Within r2SCAN ΔSCF on r2SCAN+rVV10 geometries, a C atom (bonded to 2 O and C) of intact adsorbed acetic acid on Ir(111), with a quarter layer of O in fcc hollows (2×2) (coverage 0.98 per nm²) (remark: not checked against measurements; at best metastable, as a reacted form is lower) is found to have a C 1s core-level shift relative to C bonded to 2 O and one C in gas-phase AcOH after adding the work function of the adsorbate-free surface of -1.81 eV, an initial-state component of the C 1s binding-energy shift with respect to C bonded to 2 O and another C in the free AcOH molecule (vacuum-referenced by adding the adsorbate-free surface's work function) of 1.87 eV and a ΔBE_final-state(C 1s) relative to C bonded to 2 O and C in AcOH(g) after adding Φ of the adsorbate-free surface of -3.68 eV.

Within PBEsol ΔSCF on r2SCAN+rVV10 geometries, a C atom (bonded to 2 H and 2 C; one of 2 alike) of intact adsorbed (benzene)(1,3-cyclohexadiene)ruthenium on clean Ru(0001) surface (0.99 nm⁻² coverage) (remark: not checked against measurements; partly dissociated, with a bond stretched by over 18%; at best metastable, as a reacted form is lower; the hole is probably overscreened in this small cell; a charge-transfer final state, so the main line may lie higher) is found to have a core-level C 1s binding-energy shift (relative to C bonded to 2 H and 2 C in gaseous Ru(C6H6)(chd), after adding the adsorbate-free surface's work function) of 0.29 eV.

A C atom (in C4H10N; bonded to 3 H and C; one of 2 alike) of reacted SiH2(NEt2)2 (split into C4H12NSi (on O) and C4H10N (on Si)) on dehydrated amorphous SiO2 with strained, exposed Si sites and 1.4 free OH/nm² (0.69 nm⁻² coverage) was studied in PBEsol ΔSCF on r2SCAN+rVV10 geometries (remark: not checked against measurements; one small patch, and a learned potential made the glass; the surface is metastable, as it has a lower form; other products may be lower), where its core-level C 1s binding-energy shift (relative to C bonded to 3 H and C in gaseous SiH2(NEt2)2) equals 0.01 eV.

Within PBEsol ΔSCF on r2SCAN+rVV10 geometries, a C atom (bonded to O and 2 C, and to Si of the surface) of intact adsorbed hexafluoroacetylacetone (enol) on bare Si(100), with buckled dimers (p(2×2)) (coverage 0.85 per nm²) (remark: not checked against measurements) is found to have a ΔEB(C 1s) vs. C bonded to O and 2 C in Hhfac(g) (heavy-neighbor distances 1.31, 1.36 and 1.52 Å) of -2.82 eV.

Within r2SCAN ΔSCF on r2SCAN+rVV10 geometries, a C atom (in CH3Al; bonded to 3 H and Al) of reacted AlHMe2 (split into CH3Al (on Co and Si), H (on Co and Si) and CH3 (on Si)) on bare CoSi2(111) slab whose topmost trilayer is Si–Co–Si (0.91 nm⁻² coverage) (remark: not checked against measurements; other products may be lower) is found to have a core-level C 1s binding-energy shift (relative to C bonded to 3 H and Al in gaseous AlHMe2, after adding the adsorbate-free surface's work function) of -1.33 eV, an initial-state part of the C 1s shift (relative to C bonded to 3 H and Al in gaseous AlHMe2, after adding the adsorbate-free surface's work function) of 0.78 eV and a final-state (screening) part of the C 1s shift (relative to C bonded to 3 H and Al in gaseous AlHMe2, after adding the adsorbate-free surface's work function) of -2.11 eV.

A C atom (in C10H9Ru; bonded to H, 2 C and Ru; one of 9 alike) of the adsorbed product of the step RuCp2 → C10H9Ru* + H* (RuCp2 dissociates at a C-H bond of a ring) on bare Pt(111) (coverage 0.94 per nm²) was studied in PBEsol ΔSCF on r2SCAN+rVV10 geometries (remark: not checked against measurements; the program warned about the relaxation's electronic state; the product may have lower forms; a charge-transfer final state, so the main line may lie higher), where its C 1s core-level shift relative to C bonded to H, 2 C and Ru in gas-phase RuCp2 (adsorbate-free surface's work function added) equals 0.51 eV.

Within PBEsol ΔSCF on r2SCAN+rVV10 geometries, a C atom (in C5H9N2, which has no bond to the surface; bonded to H, C and N; one of 2 alike) of reacted 1,3-dimethylimidazol-2-ylidene (turned into C5H9N2 (with H from the slab, with no bond to the surface)) on H:Si0.5Ge0.5(100)-(2×1) with both atoms of every dimer singly H-terminated (0.82 nm⁻² coverage) (remark: not checked against measurements; one random arrangement of the alloy; other products may be lower) is found to have a core-level C 1s binding-energy shift (relative to C bonded to H, C and N in gaseous IMe) of -0.64 eV.

Within r2SCAN ΔSCF on r2SCAN+rVV10 geometries, a C atom (bonded to 2 H, C and Al; one of 3 alike) of intact adsorbed AlEt3 on (111) surface of TiN with a full oxygen overlayer where the next nitrogen layer would lie and hydrogen on every third oxygen atom (1.08 nm⁻² coverage) (remark: not checked against measurements; an idealized termination; the hole is probably overscreened in this small cell) is found to have a core-level C 1s binding-energy shift (relative to C bonded to 2 H, C and Al in gaseous AlEt3, after adding the adsorbate-free surface's work function) of -2.26 eV and a final-state (screening) part of the C 1s shift (relative to C bonded to 2 H, C and Al in gaseous AlEt3, after adding the adsorbate-free surface's work function) of -1.38 eV.

Within r2SCAN ΔSCF on r2SCAN+rVV10 geometries, a C atom (in C4H4S; bonded to H and C, and to 2 Rh of the surface) of reacted thiophene (rearranged) on clean Rh(111) surface (1.01 nm⁻² coverage) (remark: not checked against measurements; other products may be lower) is found to have a core-level C 1s binding-energy shift (relative to C bonded to H, C and S in gaseous thiophene, after adding the adsorbate-free surface's work function) of -2.09 eV, an initial-state part of the C 1s shift (relative to C bonded to H, C and S in gaseous thiophene, after adding the adsorbate-free surface's work function) of 1.26 eV and a final-state (screening) part of the C 1s shift (relative to C bonded to H, C and S in gaseous thiophene, after adding the adsorbate-free surface's work function) of -3.35 eV.

A C atom (bonded to 1 H at 1.10 Å and 3 Si at 1.86 to 1.87 Å; 0.8 Å into the 4H-SiC from the interface at the C face (000-1) of 4H-SiC) in a stack of model 3 of SiO2 on polar 4H-SiC surfaces was studied in HSE06 ΔSCF (remark: atoms' shifts narrowly missed their lab check; one small model of the interface), where its C 1s core-level shift with respect to the mean binding energy in the 4H-SiC interior equals 0.27 eV.

A C atom (bonded to 3 F and C; C-F 1.34 to 1.36 Å, C-C 1.51 Å) of intact adsorbed hexafluoroacetylacetone (enol) on clean Mo(110) surface (0.89 nm⁻² coverage) was studied in PBEsol ΔSCF on r2SCAN+rVV10 geometries (remark: not checked against measurements), where its core-level C 1s binding-energy shift (relative to C bonded to 3 F and C in gaseous Hhfac, 1.32, 1.34, 1.35 and 1.54 Å from its heavy neighbours, after adding the adsorbate-free surface's work function) equals -2.46 eV.

A C atom (bonded to H, O and 2 C; one of 4 alike) of intact adsorbed Hf(OiPr)4 on hydroxylated α-Al2O3(0001), with 15.3 bridging OH per nm² (coverage 0.73 per nm²) was studied in r2SCAN ΔSCF on r2SCAN+rVV10 geometries (remark: not checked against measurements), where its core-level C 1s binding-energy shift (relative to C bonded to H, O and 2 C in gaseous Hf(OiPr)4) equals -0.93 eV, its initial-state part of the C 1s shift (relative to C bonded to H, O and 2 C in gaseous Hf(OiPr)4) equals -0.10 eV and its final-state (screening) part of the C 1s shift (relative to C bonded to H, O and 2 C in gaseous Hf(OiPr)4) equals -0.83 eV.

C on the Si site in 4H-SiC (4H polytype, charge 0, on the Si site with 4 C at 1.88 to 1.89 Å, atom: C with 4 C at 1.67 to 1.68 Å, part of the defect) was studied in PBEsol ΔSCF on r2SCAN geometries (remark: such values missed their lab check), where its C 1s XPS chemical shift vs. the mean of all carbon sites in the defect-free crystal equals 3.25 eV.

Within RPBE ΔSCF on r2SCAN+rVV10 geometries, a C atom (in C2H6N; bonded to 3 H and N; one of 2 alike) of the adsorbed product of the step SiMe3* → SiMe2* + Me* (earlier: SiMe3(NMe2) dissociates at its bond to NMe2) on clean Al(111) surface (0.91 nm⁻² coverage) (remark: not checked against measurements; the product may have lower forms) is found to have a C 1s core-level shift vs. C bound to 3 H and N in gas-phase DMATMS after adding the work function of the adsorbate-free surface of -1.38 eV.

A C atom (bonded to 2 H, C and Zn; one of 2 alike) of intact adsorbed ZnEt2 on MgO(100) (clean surface) (0.71 nm⁻² coverage) was studied in r2SCAN ΔSCF on r2SCAN+rVV10 geometries (remark: not checked against measurements), where its core-level C 1s binding-energy shift (relative to C bonded to 2 H, C and Zn in gaseous ZnEt2) equals -1.39 eV, its initial-state part of the C 1s shift (relative to C bonded to 2 H, C and Zn in gaseous ZnEt2) equals -0.36 eV and its final-state (screening) part of the C 1s shift (relative to C bonded to 2 H, C and Zn in gaseous ZnEt2) equals -1.03 eV.

Within RPBE ΔSCF on r2SCAN+rVV10 geometries, a C atom (bonded to 3 H and P; one of 3 alike) of intact adsorbed PMe3 on clean Cu(111) surface (1.14 nm⁻² coverage) (remark: not checked against measurements; the hole is probably overscreened in this small cell) is found to have a core-level C 1s binding-energy shift (relative to C bonded to 3 H and P in gaseous PMe3, after adding the adsorbate-free surface's work function) of -0.70 eV.